Simulation summary

r2SCAN run on orthorhombic Au5Ca6 (space group Immm) finished: CIELAB lightness = 85, a* (CIELAB colour) = 7, b* value = 33, CIELAB chroma C* = 34
r2SCAN run on Ba3Cu2O4Cl2 (space group Pmma) finished: total magnetic moment per atom = 0.00 Bohr magnetons per atom
r2SCAN run on orthorhombic SnIn6La (space group Cmmm) finished: DOS at E_F with SOC = 0.52 per eV per atom
r2SCAN run on orthorhombic Ga2Y5Si2 (space group Cmce) finished: interband imaginary permittivity ε″ at 3 eV = 10, interband imaginary permittivity ε″ at 5 eV = 7.7